First-principles data

| Compound | Space group | Case | Theory | Result |
|---|---|---|---|---|
| Pb₂TaRuO₆ | R3̄ | thallium substitutional on lead, 1/6 substitution | r2SCAN | density of states within about 0.4 eV of the Fermi energy 0.269 states/eV per atom; electron spin polarization in an energy window around E_F -93.68 %; net spin magnetic moment per cell 4 μ_B; highest spin magnetic moment among all atomic sites 0.927 μ_B |
| Cu₃SbTe₄ | Pmn2₁ | - | PBEsol | density of states within about 0.4 eV of the Fermi energy 0.423 states/eV per atom; VRH shear modulus G 18.04 GPa; VRH Young's modulus 48.98 GPa; Poisson's ratio (Voigt–Reuss–Hill average) 0.358; longitudinal sound speed in the polycrystalline material 3.592 km s⁻¹; shear sound speed (polycrystalline) 1.691 km s⁻¹ |
| Ca₆PdAu₅ | C2/m | zirconium substitutional on calcium (next to 6 Au and 2 Pd), 1/18 substitution | r2SCAN | density of states within about 0.4 eV of the Fermi energy 0.556 states/eV per atom |
| Sr₃Ag₈Sn | Cm | neutral argon at an interstitial site, supercell of 36 atoms | PBEsol | density of states within about 0.4 eV of the Fermi energy 0.409 states/eV per atom |